Compound	Case	Theory	Remark	Result
AlH2(Me-amd) adsorbed on Cu(111)	Me-amd: N,N'-dimethylacetamidinate	rev-vdW-DF2	some starts fell apart, so it may be short-lived	ΔZPVE on adsorption 0.04 eV; adsorbate net charge from Bader charge analysis 0.19 e; Δφ on adsorption at 0.9 nm² per adsorbate -1.27 eV; harmonic ν_max of the adsorbate 3080 cm-1
adsorbed PH3 on silicon-terminated MoSi2(10-11) (hexagonal polymorph)	-	rev-vdW-DF2	-	ΔZPVE on adsorption 0.11 eV; adsorbate net charge from Bader charge analysis -0.01 e; Δφ on adsorption at 1.07 nm² per adsorbate -0.43 eV; harmonic ν_max of the adsorbate 2322 cm-1
Al(hfac)I2 adsorbed on Al/Cu-terminated θ-CuAl2(101)	hfac: hexafluoroacetylacetonate	rev-vdW-DF2	some starts fell apart, so it may be short-lived	ΔZPVE on adsorption -0.05 eV; adsorbate net charge from Bader charge analysis -1.40 e; Δφ on adsorption at 1.88 nm² per adsorbate 0.68 eV; harmonic ν_max of the adsorbate 3105 cm-1
CH3F/Rh(100)	-	rev-vdW-DF2	-	ΔZPVE on adsorption 0.02 eV; adsorbate net charge from Bader charge analysis -0.03 e; Δφ on adsorption at 1.16 nm² per adsorbate -0.47 eV; harmonic ν_max of the adsorbate 3049 cm-1